* a shorted capacitor of wurtzite AlN (0001) between Al-ended CoAl(001) electrodes, 8 cation planes thick, CsCl-type CoAl strained to fit the film, abrupt single-domain model: PBEsol with a finer k-mesh on r2SCAN+rVV10 geometries (remark: the same calculation in r2SCAN+rVV10 missed its lab check; includes any change in the interface's bonding) n-type SBH difference between polarization states (away from minus toward the electrode) -1.00 eV
* shorted KNbO3 FeCAP (P4mm phase, (001) orientation) with SrO-terminated SrIrO3(001) on both sides, 17 cation planes thick, ending in NbO2, cubic perovskite SrIrO3 strained to fit the film, abrupt single-domain model: PBEsol on r2SCAN+rVV10 geometries (remark: the same calculation in r2SCAN+rVV10 missed its lab check; sensitive to the k-mesh; carriers spilled into the film in r2SCAN+rVV10, so barriers and fields reflect a pinned band edge, not the interface; includes any change in the interface's bonding) n-type SBH difference between polarization states (away from minus toward the electrode) 0.46 eV
* MFM capacitor at 0 V (ferroelectric: tetragonal P4mm PbTiO3 (001), both electrodes: Pt (001)), 17 cation planes thick, ending in PbO, at -1% biaxial strain, fcc Pt strained to fit the film, abrupt single-domain model: LDA on r2SCAN+rVV10 geometries (remark: the same calculation in r2SCAN+rVV10 missed its lab check; includes any change in the interface's bonding) n-type SBH difference between polarization states (away from minus toward the electrode) 0.41 eV
* polar o-phase (Pca21) Hf0.5Zr0.5O2 (001) layer between two grounded Si-terminated CoSi2 (001) contacts, 6 cation planes thick, ordered alloy, fluorite-type CoSi2 strained to fit the film, abrupt single-domain model, polarization counted from cubic fluorite: RPBE on r2SCAN+rVV10 geometries (remark: the same calculation in r2SCAN+rVV10 missed its lab check; the electrode is strained by up to 5.1%; the film is so thin that its interfaces distort its middle; includes any change in the interface's bonding) n-type SBH difference between polarization states (away from minus toward the electrode) 0.06 eV
* MFM capacitor at 0 V (ferroelectric: tetragonal P4mm PbTiO3 (001), both electrodes: V (001)), 16 cation planes thick, ending in TiO2 below and PbO above, bcc V strained to fit the film, abrupt single-domain model, at the top electrode: RPBE on r2SCAN+rVV10 geometries (remark: the same calculation in r2SCAN+rVV10 missed its lab check; the electrode is strained by up to 7.9%; carriers spilled into the film in r2SCAN+rVV10, so barriers and fields reflect a pinned band edge, not the interface; sensitive to the k-mesh; includes any change in the interface's bonding) n-type SBH difference between polarization states (away from minus toward the electrode) -0.03 eV
* short-circuited W(110)/Pca2_1-Hf0.5Zr0.5O2(001)/W(110) heterostructure, 8 cation planes thick, ordered alloy, bcc W strained to fit the film, abrupt single-domain model, polarization counted from cubic fluorite, with La in place of all the outermost cations and 1/2 O removed for each outermost cation at its top interface, at the top electrode: LDA on r2SCAN+rVV10 geometries (remark: the same calculation in r2SCAN+rVV10 missed its lab check; includes any change in the interface's bonding) n-type SBH difference between polarization states (away from minus toward the electrode) 0.65 eV
* a shorted capacitor of polar (Pca21) Hf0.5Zr0.5O2 (111) between Ru(0001) electrodes, 6 cation planes thick, ordered alloy, hcp Ru strained to fit the film, abrupt single-domain model, polarization counted from cubic fluorite, with 1/2 F added for each outermost cation at its top interface, at the top electrode: r2SCAN+rVV10 (remark: this method missed its lab check; includes any change in the interface's bonding) n-type SBH difference between polarization states (away from minus toward the electrode) -0.39 eV, change in electron Schottky barrier height on polarization reversal, scaled to a thick film (P away from minus toward the electrode) -0.34 eV, effective screening length of the electrodes -0.047 Å
* short-circuited Mo(111)/wurtzite AlN(0001)/Mo(111) capacitor, 8 cation planes thick, bcc Mo strained to fit the film, abrupt single-domain model: PBEsol with a finer k-mesh on r2SCAN+rVV10 geometries (remark: the same calculation in r2SCAN+rVV10 missed its lab check; an electrode reconstructed; includes any change in the interface's bonding) n-type SBH difference between polarization states (away from minus toward the electrode) 0.01 eV
* zero-bias (short-circuit) wurtzite Al0.67Sc0.33N(0001) capacitor with two RuO2-terminated SrRuO3(001) contacts, 8 cation planes thick, ordered alloy with zigzag chains of the rarer cation, cubic perovskite SrRuO3 strained to fit the film, single domain: spin-polarized r2SCAN+rVV10 on geometries relaxed without spin (remark: the same calculation in r2SCAN+rVV10 missed its lab check; the electrode is strained by up to 6.2%; an electrode reconstructed; an interface reacted; a band edge is near the Fermi level in r2SCAN+rVV10, so carriers may spill into the film; includes any change in the interface's bonding) n-type SBH difference between polarization states (away from minus toward the electrode) 1.38 eV
* short-circuited Au(111)/Pca2_1-Hf0.5Zr0.5O2(001)/Au(111) heterostructure, 8 cation planes thick, ordered alloy, fcc Au strained to fit the film, abrupt single-domain model, polarization counted from cubic fluorite: LDA on r2SCAN+rVV10 geometries (remark: the same calculation in r2SCAN+rVV10 missed its lab check; an electrode reconstructed; includes any change in the interface's bonding) n-type SBH difference between polarization states (away from minus toward the electrode) 0.06 eV
* shorted BaTiO3 FeCAP (P4mm phase, (001) orientation) with SrO-terminated SrRuO3(001) on both sides, 17 cation planes thick, ending in TiO2, at -1% biaxial strain, cubic perovskite SrRuO3 strained to fit the film, abrupt single-domain model: PBEsol with a finer k-mesh on r2SCAN+rVV10 geometries (remark: the same calculation in r2SCAN+rVV10 missed its lab check; sensitive to spin; a band edge is near the Fermi level in r2SCAN+rVV10, so carriers may spill into the film; includes any change in the interface's bonding) n-type SBH difference between polarization states (away from minus toward the electrode) 0.89 eV
* wurtzite-structured GaN(0001) thin film with nitrogen-terminated MoN(0001) top and bottom electrodes shorted together, 8 cation planes thick, NiAs-type MoN strained to fit the film, abrupt single-domain model: RPBE on r2SCAN+rVV10 geometries (remark: the same calculation in r2SCAN+rVV10 missed its lab check; an electrode reconstructed; carriers spilled into the film in r2SCAN+rVV10, so barriers and fields reflect a pinned band edge, not the interface; includes any change in the interface's bonding) n-type SBH difference between polarization states (away from minus toward the electrode) -2.21 eV
* polar o-phase (Pca21) HfO2 (001) layer between two grounded Si-terminated NiSi2 (001) contacts, 8 cation planes thick, fluorite-type NiSi2 strained to fit the film, abrupt single-domain model, polarization counted from cubic fluorite: RPBE on r2SCAN+rVV10 geometries (remark: the same calculation in r2SCAN+rVV10 missed its lab check; the electrode is strained by up to 6.7%; an electrode reconstructed; includes any change in the interface's bonding) n-type SBH difference between polarization states (away from minus toward the electrode) 0.21 eV
* shorted capacitor of wurtzite Al0.67Sc0.33N (0001) on Pt(111) and under Al(111), 8 cation planes thick, ordered alloy with zigzag chains of the rarer cation, fcc Pt and fcc Al strained to fit the film, abrupt single-domain model, at the top electrode: PBEsol with a finer k-mesh on r2SCAN+rVV10 geometries (remark: the same calculation in r2SCAN+rVV10 missed its lab check; an electrode reconstructed; includes any change in the interface's bonding) n-type SBH difference between polarization states (away from minus toward the electrode) 0.10 eV
* wurtzite GaN(0001) film sandwiched between Hf-terminated HfN(111) electrodes under short-circuit conditions, 8 cation planes thick, rock-salt HfN strained to fit the film, single domain: PBEsol with a finer k-mesh on r2SCAN+rVV10 geometries (remark: the same calculation in r2SCAN+rVV10 missed its lab check; an interface reacted; a band edge is near the Fermi level in r2SCAN+rVV10, so carriers may spill into the film; includes any change in the interface's bonding) n-type SBH difference between polarization states (away from minus toward the electrode) 1.14 eV
* short-circuited Rh(110)/wurtzite AlN(0001)/Rh(110) capacitor, 8 cation planes thick, fcc Rh strained to fit the film, abrupt single-domain model: spin-polarized r2SCAN+rVV10 on geometries relaxed without spin (remark: the same calculation in r2SCAN+rVV10 missed its lab check; includes any change in the interface's bonding) n-type SBH difference between polarization states (away from minus toward the electrode) 1.07 eV
* wurtzite AlN(0001) film sandwiched between N-terminated HfN(111) electrodes under short-circuit conditions, 8 cation planes thick, rock-salt HfN strained to fit the film, abrupt single-domain model: RPBE on r2SCAN+rVV10 geometries (remark: the same calculation in r2SCAN+rVV10 missed its lab check; includes any change in the interface's bonding) n-type SBH difference between polarization states (away from minus toward the electrode) -1.57 eV
* a shorted capacitor of wurtzite Al0.67Sc0.33N (0001) between Rh-ended RhAl(001) electrodes, 8 cation planes thick, ordered alloy with zigzag chains of the rarer cation, CsCl-type RhAl strained to fit the film, abrupt single-domain model: TASK on r2SCAN+rVV10 geometries (remark: the same calculation in r2SCAN+rVV10 missed its lab check; the electrode is strained by up to 5.3%; includes any change in the interface's bonding) n-type SBH difference between polarization states (away from minus toward the electrode) 1.02 eV
* short-circuited Mo(110)/wurtzite Al0.67Sc0.33N(0001)/Mo(110) capacitor, 8 cation planes thick, ordered alloy with zigzag chains of the rarer cation, bcc Mo strained to fit the film, abrupt single-domain model: RPBE on r2SCAN+rVV10 geometries (remark: the same calculation in r2SCAN+rVV10 missed its lab check; includes any change in the interface's bonding) n-type SBH difference between polarization states (away from minus toward the electrode) -0.35 eV
* short-circuited Pt(001)/wurtzite Al0.67Sc0.33N(0001)/Pt(001) capacitor, 8 cation planes thick, ordered alloy with zigzag chains of the rarer cation, fcc Pt strained to fit the film, abrupt single-domain model: RPBE on r2SCAN+rVV10 geometries (remark: the same calculation in r2SCAN+rVV10 missed its lab check; the electrode is strained by up to 5.8%; includes any change in the interface's bonding) n-type SBH difference between polarization states (away from minus toward the electrode) -0.19 eV
* short-circuited Ir(111)/Pca2_1-Hf0.5Zr0.5O2(001)/Ir(111) heterostructure, 8 cation planes thick, ordered alloy, fcc Ir strained to fit the film, abrupt single-domain model, polarization counted from cubic fluorite: LDA on r2SCAN+rVV10 geometries (remark: the same calculation in r2SCAN+rVV10 missed its lab check; the electrode is strained by up to 6.7%; includes any change in the interface's bonding) n-type SBH difference between polarization states (away from minus toward the electrode) -0.09 eV
* a shorted capacitor of tetragonal (P4mm) KNbO3 (001) between SrO-ended SrMoO3(001) electrodes, 17 cation planes thick, ending in NbO2, cubic perovskite SrMoO3 strained to fit the film, abrupt single-domain model: TASK on r2SCAN+rVV10 geometries (remark: the same calculation in r2SCAN+rVV10 missed its lab check; sensitive to the k-mesh; carriers spilled into the film in r2SCAN+rVV10, so barriers and fields reflect a pinned band edge, not the interface; rough, as the potential in the film isn't linear; includes any change in the interface's bonding) n-type SBH difference between polarization states (away from minus toward the electrode) -0.02 eV
* RuO2/o-Hf0.5Zr0.5O2/RuO2 stack in short circuit ((001)-oriented Pca2_1 film, O-terminated (100) electrodes), 8 cation planes thick, ordered alloy, rutile RuO2 strained to fit the film, abrupt single-domain model, polarization counted from cubic fluorite: LDA on r2SCAN+rVV10 geometries (remark: the same calculation in r2SCAN+rVV10 missed its lab check; sensitive to spin; includes any change in the interface's bonding) n-type SBH difference between polarization states (away from minus toward the electrode) 1.46 eV
* a shorted capacitor of tetragonal (P4mm) BaTiO3 (001) between Co-ended CoAl(001) electrodes, 17 cation planes thick, ending in TiO2, CsCl-type CoAl strained to fit the film, abrupt single-domain model: spin-polarized r2SCAN+rVV10 on geometries relaxed without spin (remark: the same calculation in r2SCAN+rVV10 missed its lab check; carriers spilled into the film in r2SCAN+rVV10, so barriers and fields reflect a pinned band edge, not the interface; includes any change in the interface's bonding) n-type SBH difference between polarization states (away from minus toward the electrode) 0.58 eV
* MFM capacitor at 0 V (ferroelectric: tetragonal P4mm BaTiO3 (001), both electrodes: Pt (001)), 17 cation planes thick, ending in TiO2, at -1% biaxial strain, fcc Pt strained to fit the film, abrupt single-domain model: r2SCAN+rVV10 (remark: this method missed its lab check; sensitive to the k-mesh; carriers spilled into the film in r2SCAN+rVV10, so barriers and fields reflect a pinned band edge, not the interface; includes any change in the interface's bonding) n-type SBH difference between polarization states (away from minus toward the electrode) 0.77 eV, change in electron Schottky barrier height on polarization reversal, scaled to a thick film (P away from minus toward the electrode) 0.96 eV, effective screening length of the electrodes 0.107 Å
* a shorted capacitor of wurtzite GaN (0001) between Al(111) electrodes, 8 cation planes thick, fcc Al strained to fit the film, single domain: PBEsol on r2SCAN+rVV10 geometries (remark: the same calculation in r2SCAN+rVV10 missed its lab check; an electrode reconstructed; an interface reacted; sensitive to the k-mesh; includes any change in the interface's bonding) n-type SBH difference between polarization states (away from minus toward the electrode) -0.15 eV
* wurtzite-structured AlN(0001) thin film with titanium-terminated TiB2(0001) top and bottom electrodes shorted together, 8 cation planes thick, AlB2-type TiB2 strained to fit the film, abrupt single-domain model: PBEsol with a finer k-mesh on r2SCAN+rVV10 geometries (remark: the same calculation in r2SCAN+rVV10 missed its lab check; includes any change in the interface's bonding) n-type SBH difference between polarization states (away from minus toward the electrode) -1.88 eV
* a shorted capacitor of wurtzite ZnO (0001) between Si-ended NiSi2(111) electrodes, 8 cation planes thick, fluorite-type NiSi2 strained to fit the film, abrupt single-domain model: r2SCAN+rVV10 (remark: this method missed its lab check; carriers spilled into the film in r2SCAN+rVV10, so barriers and fields reflect a pinned band edge, not the interface; includes any change in the interface's bonding) n-type SBH difference between polarization states (away from minus toward the electrode) -0.73 eV, change in electron Schottky barrier height on polarization reversal, scaled to a thick film (P away from minus toward the electrode) -0.70 eV, effective screening length of the electrodes -0.036 Å
* TiN/o-Hf0.5Zr0.5O2/TiN stack in short circuit ((001)-oriented Pca2_1 film, Ti-terminated (111) electrodes), 8 cation planes thick, ordered alloy, rock-salt TiN strained to fit the film, abrupt single-domain model, polarization counted from cubic fluorite, with 1/2 O removed for each outermost cation at its top interface, at the bottom electrode: TASK on r2SCAN+rVV10 geometries (remark: the same calculation in r2SCAN+rVV10 missed its lab check; includes any change in the interface's bonding) n-type SBH difference between polarization states (away from minus toward the electrode) 0.43 eV
* shorted KNbO3 FeCAP (P4mm phase, (001) orientation) with SrO-terminated SrVO3(001) on both sides, 17 cation planes thick, ending in NbO2, cubic perovskite SrVO3 strained to fit the film, abrupt single-domain model: PBEsol on r2SCAN+rVV10 geometries (remark: the same calculation in r2SCAN+rVV10 missed its lab check; sensitive to the k-mesh; carriers spilled into the film in r2SCAN+rVV10, so barriers and fields reflect a pinned band edge, not the interface; includes any change in the interface's bonding) n-type SBH difference between polarization states (away from minus toward the electrode) 0.12 eV
* MFM capacitor at 0 V (ferroelectric: tetragonal P4mm PbTiO3 (001), both electrodes: Pd (001)), 16 cation planes thick, ending in TiO2 below and PbO above, fcc Pd strained to fit the film, abrupt single-domain model, at the bottom electrode: RPBE on r2SCAN+rVV10 geometries (remark: the same calculation in r2SCAN+rVV10 missed its lab check; carriers spilled into the film in r2SCAN+rVV10, so barriers and fields reflect a pinned band edge, not the interface; includes any change in the interface's bonding) n-type SBH difference between polarization states (away from minus toward the electrode) 1.09 eV
* wurtzite Ga0.67Sc0.33N(0001) film sandwiched between N-terminated TiN(111) electrodes under short-circuit conditions, 8 cation planes thick, ordered alloy with zigzag chains of the rarer cation, rock-salt TiN strained to fit the film, abrupt single-domain model: PBEsol with a finer k-mesh on r2SCAN+rVV10 geometries (remark: the same calculation in r2SCAN+rVV10 missed its lab check; includes any change in the interface's bonding) n-type SBH difference between polarization states (away from minus toward the electrode) 0.56 eV